GFN1-xTB (tight binding) predicts that α-gallia in R-3c, rhombohedral (+2.4% uniaxial deformation along [11-20]) has an elastic strain energy of 2.386 meV/atom and a uniaxial normal stress (compression negative) of 3.072 GPa. DFT (LDA) gives SnGeSi4 in P3m1, trigonal (-0.75% uniaxial deformation along [1-100]) an elastic strain energy of 0.543 meV/atom and a uniaxial normal stress (compression negative) of -1.057 GPa. rigid-ion Morse (force field) predicts that SnGeSi2O8 in Cmm2 (+3.6% uniaxial strain along [100]) has an elastic strain energy of 13.18 meV/atom and a uniaxial normal stress (compression negative) of 11.86 GPa. PET-MAD-S 1.6 (machine-learned potential) predicts that rutile ruthenium oxide (+2.4% equibiaxial strain in (001)) has an elastic strain energy of 13.75 meV/atom and a mean in-plane stress (negative in compression) of 8.386 GPa. DFT-PBE predicts that BST 50/50 (BaSrTi2O6) in Fm-3m, cubic (-3% equibiaxial strain in (001)) has an elastic strain energy of 26.11 meV/atom and a mean in-plane stress (negative in compression) of -11.58 GPa. PET-OMat-S (machine-learned potential) gives disilicon dinitride oxide (Si2N2O) in Cmc21, orthorhombic (-3% equibiaxial strain in (010)) an elastic strain energy of 22.39 meV/atom and a mean in-plane stress (negative in compression) of -9.665 GPa. rev-vdW-DF2 predicts that Pb5Ge3O8 in Cm, monoclinic (-2% equibiaxial strain in (010)) has an elastic strain energy of 2.924 meV/atom and a mean in-plane stress (negative in compression) of -1.310 GPa. MACE-MPA-0 (machine-learned potential) predicts that Fe2P-type dipalladium silicide ((0001) in-plane biaxial strain of -3%, no out-of-plane cell relaxation) has an elastic strain energy of 33.70 meV/atom and a mean in-plane stress (negative in compression) of -13.54 GPa. PET-OMAD-S (machine-learned potential) gives CdZn2O3 in Imm2, orthorhombic (-0.75% equibiaxial strain in (100)) an elastic strain energy of 0.754 meV/atom and a mean in-plane stress (negative in compression) of -1.256 GPa. PET-OMat-S (machine-learned potential) predicts that FeCoPtNi in Pmmm, orthorhombic (+0.8% equibiaxial strain in (010)) has an elastic strain energy of 1.076 meV/atom and a mean in-plane stress (negative in compression) of 1.710 GPa. DFT-PBEsol predicts that HfTiZr2O8 in I-42m (+2.25% biaxial strain in the (001) plane) has an elastic strain energy of 16.78 meV/atom and a mean in-plane stress (negative in compression) of 10.68 GPa. PET-OMAD-S (machine-learned potential) gives InGa5N6 in Cm, monoclinic (+3% uniaxial deformation along [001]) an elastic strain energy of 9.613 meV/atom and a uniaxial normal stress (compression negative) of 8.559 GPa. EAM (force field) gives hcp Au in P63/mmc (+3.6% shear strain between [1-100] and [0001]) an elastic strain energy of 1.426 meV/atom and a shear stress component of 0.756 GPa. rev-vdW-DF2 gives 1T-hafnium(IV) selenide in P-3m1, trigonal (uniaxially strained by -1.5% along [11-20], zero transverse strain) an elastic strain energy of 2.295 meV/atom and a uniaxial normal stress (compression negative) of -2.004 GPa. DFT-r2SCAN predicts that Ag3Cu3Sn2 in Pmm2, orthorhombic (-1.5% equibiaxial strain in (100)) (remark: doubtful) has an elastic strain energy of 2.834 meV/atom. PET-OMAD-S (machine-learned potential) predicts that dinickel boride (Ni2B) in I4/mcm, tetragonal (+2% equibiaxial strain in (100)) has an elastic strain energy of 7.876 meV/atom and a mean in-plane stress (negative in compression) of 7.383 GPa. revTPSS gives Ti4Nb3Al9 in P4/mmm, tetragonal ((001) in-plane biaxial strain of -3%, no out-of-plane cell relaxation) (remark: doubtful) an elastic strain energy of 31.36 meV/atom. DFT (LDA) predicts that NaBa3BiO6 in R-3c (-1% uniaxial strain along [1-100]) has an elastic strain energy of 0.650 meV/atom and a uniaxial normal stress (compression negative) of -1.132 GPa. DFT-PBE gives La2AlLuO6 in Pm, monoclinic (+0.8% equibiaxial strain in (001)) an elastic strain energy of 0.672 meV/atom and a mean in-plane stress (negative in compression) of 0.733 GPa. PET-OMAD-S (machine-learned potential) gives Pb2ZrNbO6 in P4/mmm, tetragonal (+1% uniaxial deformation along [001]) an elastic strain energy of 1.144 meV/atom and a uniaxial normal stress (compression negative) of 2.626 GPa. rigid-ion Morse (force field) predicts that Ba3ZrTi2O9 in P4mm, tetragonal (+0.5% uniaxial deformation along [001]) (remark: doubtful) has an elastic strain energy of 0.217 meV/atom and a uniaxial normal stress (compression negative) of 1.034 GPa. revPBE predicts that YSc7N8 in P2/m (-4.5% biaxial strain in the (001) plane) has an elastic strain energy of 72.55 meV/atom and a mean in-plane stress (negative in compression) of -22.99 GPa. SevenNet-l3i5 (machine-learned potential) predicts that Au2AgSn in P-6m2, hexagonal (+0.8% equibiaxial strain in (0001)) has an elastic strain energy of 0.779 meV/atom and a mean in-plane stress (negative in compression) of 0.694 GPa. DFT (LDA) gives ScGaN2 in P4/mmm, tetragonal (uniaxially strained by -2.4% along [100], zero transverse strain) an elastic strain energy of 8.695 meV/atom and a uniaxial normal stress (compression negative) of -11.73 GPa.